Computed values

According to G₀W₀@r2SCAN (with r2SCAN's spin-orbit coupling added), Ba4V2O8Te in R-3m has a calculated least direct gap by G0W0 with spin-orbit coupling of 3.77 eV and a calculated excess of the least direct gap over the band gap by G0W0 with spin-orbit coupling of 0.00 eV.
According to G₀W₀@r2SCAN (with r2SCAN's spin-orbit coupling added), AuScO2 in R-3m has a calculated least direct gap by G0W0 with spin-orbit coupling of 3.19 eV and a calculated excess of the least direct gap over the band gap by G0W0 with spin-orbit coupling of 0.00 eV.
According to G₀W₀@r2SCAN (with r2SCAN's spin-orbit coupling added), the lithium tin oxide Li₂Sn₃O₇ in C2 has a calculated least direct gap by G0W0 with spin-orbit coupling of 4.21 eV and a calculated excess of the least direct gap over the band gap by G0W0 with spin-orbit coupling of 0.01 eV.
According to G₀W₀@r2SCAN (with r2SCAN's spin-orbit coupling added), La2YO3TeI in P4/nmm has a calculated least direct gap by G0W0 with spin-orbit coupling of 3.65 eV and a calculated excess of the least direct gap over the band gap by G0W0 with spin-orbit coupling of 0.31 eV.
According to G₀W₀@r2SCAN (with r2SCAN's spin-orbit coupling added), the calcium yttrium hafnium selenide CaY₂HfSe₆ in Fdd2 has a calculated least direct gap by G0W0 with spin-orbit coupling of 2.32 eV and a calculated excess of the least direct gap over the band gap by G0W0 with spin-orbit coupling of 0.00 eV.
According to G₀W₀@r2SCAN (with r2SCAN's spin-orbit coupling added), the mercury beryllium telluride HgBeTe₂ in Pna2₁ has a calculated least direct gap by G0W0 with spin-orbit coupling of 1.87 eV and a calculated excess of the least direct gap over the band gap by G0W0 with spin-orbit coupling of 0.00 eV.
At the G₀W₀@r2SCAN (with r2SCAN's spin-orbit coupling added) level, Ge₂O₃(TeO₃) in P31m shows a calculated least direct gap by G0W0 with spin-orbit coupling of 3.41 eV and a calculated excess of the least direct gap over the band gap by G0W0 with spin-orbit coupling of 0.03 eV.
At the G₀W₀@r2SCAN (with r2SCAN's spin-orbit coupling added) level, BaLaZr2AsO5 in P4/nmm shows a calculated least direct gap by G0W0 with spin-orbit coupling of 2.30 eV and a calculated excess of the least direct gap over the band gap by G0W0 with spin-orbit coupling of 0.18 eV.
According to G₀W₀@r2SCAN (with r2SCAN's spin-orbit coupling added), the cadmium zinc beryllium telluride CdZn₂BeTe₄ in I4̄2m has a calculated least direct gap by G0W0 with spin-orbit coupling of 2.56 eV and a calculated excess of the least direct gap over the band gap by G0W0 with spin-orbit coupling of 0.00 eV.
According to G₀W₀@r2SCAN (with r2SCAN's spin-orbit coupling added), As₂S₉ in R32 has a calculated least direct gap by G0W0 with spin-orbit coupling of 4.01 eV and a calculated excess of the least direct gap over the band gap by G0W0 with spin-orbit coupling of 0.07 eV.
According to G₀W₀@r2SCAN (with r2SCAN's spin-orbit coupling added), Sr4Cd2As2Se3 in P-3m1 has a calculated least direct gap by G0W0 with spin-orbit coupling of 1.49 eV and a calculated excess of the least direct gap over the band gap by G0W0 with spin-orbit coupling of 0.00 eV.
At the G₀W₀@r2SCAN (with r2SCAN's spin-orbit coupling added) level, Ba₂MgHgP₂F₂ in P4̄m2 shows a calculated least direct gap by G0W0 with spin-orbit coupling of 1.97 eV and a calculated excess of the least direct gap over the band gap by G0W0 with spin-orbit coupling of 0.00 eV.
At the G₀W₀@r2SCAN (with r2SCAN's spin-orbit coupling added) level, Sb₈O₉ in R3m shows a calculated least direct gap by G0W0 with spin-orbit coupling of 3.26 eV and a calculated excess of the least direct gap over the band gap by G0W0 with spin-orbit coupling of 0.27 eV.
According to G₀W₀@r2SCAN (with r2SCAN's spin-orbit coupling added), K₂PbSnBr₂Cl₄ in P1 has a calculated least direct gap by G0W0 with spin-orbit coupling of 3.50 eV and a calculated excess of the least direct gap over the band gap by G0W0 with spin-orbit coupling of 0.00 eV.
At the G₀W₀@r2SCAN (with r2SCAN's spin-orbit coupling added) level, CsGaAl₂Sb₂Se₂ in I4̄m2 shows a calculated least direct gap by G0W0 with spin-orbit coupling of 1.36 eV and a calculated excess of the least direct gap over the band gap by G0W0 with spin-orbit coupling of 0.00 eV.
At the G₀W₀@r2SCAN level, lithium orthovanadate in I4̄2m shows a calculated least direct gap by G0W0 with spin-orbit coupling of 7.00 eV and a calculated excess of the least direct gap over the band gap by G0W0 with spin-orbit coupling of 0.09 eV.